Computed values

1. AgCd2AlO4 in I-42m, holes: r2SCAN+SOC (remark: The undoped crystal's own electrons and holes change the coefficient by 10 μV/K or more up to 10¹⁸ per cm³ at 300 K, up to 10²⁰ at 600 K and up to 10²⁰ at 900 K, and the second set's often at heavier doping and lower temperature too. Those values, of which some even have their sign reversed, hang on the gap, and on giving electrons and holes the same relaxation time. r2SCAN usually makes a gap too narrow. HSE06 gives these bands a gap of 1.34 eV) thermopower at 300 K for a doping level of 1e+18 cm⁻³ 250 μV K⁻¹, thermopower at 300 K for a doping level of 1e+19 cm⁻³ 529 μV K⁻¹, thermopower at 300 K for a doping level of 1e+20 cm⁻³ 342 μV K⁻¹, thermopower at 300 K for a doping level of 1e+21 cm⁻³ 153 μV K⁻¹
2. sodium tellurite (Na$_2$TeO$_3$) in P2$_1$/c: DFT-r2SCAN u$_{rms}$(O) along a at 298 K 0.111 Å, square root of the b-axis mean-square displacement of O at 298 K 0.106 Å, u$_{rms}$ of O along c at 298 K 0.115 Å